First-principles data

[EAM (force field)] NiAg4Al5 in P3m1, (0001)-plane biaxial strain: -1% (remark: doubtful: it relaxed to a cell whose proportions differ from the given one's by over 8%): mean atomic volume = 16 Å³/atom
[DFT-LDA] TiCo2Al5 in P2/m: mean atomic volume = 13 Å³/atom
[PBEsol+DMFT] HfPdFeGa in I-4m2, +2.4% shear strain between [001] and [110]: highest long-lived on-site d-electron moment in the paramagnetic (PM) phase = 0.976 μ_B, max. d-shell μ_inst = 1.890 μ_B, QP mass enhancement = 2.443
[DFT (PBEsol)] LaIrSiP in P4/nmm: formation energy from the elements = -1.2 eV/atom
[HSE06 hybrid DFT] Mg2Hg3Zn2Te7 in R3m, (10-10)-plane biaxial strain: -0.75%: calculated E_g = 0.9 eV
[r2SCAN+rVV10] BaAl2ZrO6 in P21/c, pressure: 10 GPa: calculated E_g = 4.5 eV
[r2SCAN+D3(BJ)] HfTaSnSe6 in P3m1: formation energy from the elements = -0.9 eV/atom
[EV93] lead(II) sulfide (PbS) in Amm2: median of the energy distribution of optical transitions = 3.436 eV
[DFT (PBEsol)] PbGeTeO6 in P-6c2: single-crystal elastic constant C13 = 59.36 GPa, single-crystal elastic constant C33 = 130.9 GPa, single-crystal elastic constant C44 = 31.64 GPa, Poisson's ratio (Hill) = 0.322, polycrystalline longitudinal elastic wave velocity v_l = 5.034 km s⁻¹, polycrystalline shear wave velocity = 2.579 km s⁻¹
[DFT (PBEsol)] FeAg8 in I4/mmm: formation energy from the elements = 0.2 eV/atom
[PET-OMAD-S (machine-learned potential)] LaPtPb2Si in I4mm, +2.4% uniaxial deformation along [110]: mean atomic volume = 24 Å³/atom
[HSE06 hybrid DFT] BaCr2O5 in Pmmn, +3% uniaxial deformation along [001]: a-axis length = 3.935 Å, b-axis lattice constant = 10.13 Å, lattice parameter c = 5.793 Å, density ρ = 4.621 g/cm³, mean distance to the closest neighbouring atom = 1.852 Å, smallest first-neighbour distance of oxygen = 1.664 Å
[MACE-MPA-0 (machine-learned potential)] C15 HoAl2 (remark: not the ground state): formation energy from the elements = -0.5 eV/atom
[r2SCAN meta-GGA] ordered PbS0.25Se0.75 in Cmmm (remark: doubtful): electron effective mass m* = 0.16 mₑ
[HSE06+D3] carbon disulphide (CS2) in P42/mnm, pressure: 2 GPa: softest optical mode frequency at q = 0 (negative if unstable) = 63.28 cm^-1
[SG4] MoNb2C in Cmcm: electronic density of states near the Fermi level (within about 0.2 eV) = 0.681 states/eV per atom